{"formula": "antiperovskite AlSc3C", "sg": "Pm-3m", "case": "(110) face", "xc": "r2SCAN", "specific surface energy [J/m^2]": 1.86}
{"formula": "Li5Cu(PO4)2", "sg": "Pm", "case": "(012) surface", "xc": "r2SCAN", "specific surface energy [J/m^2]": 0.57}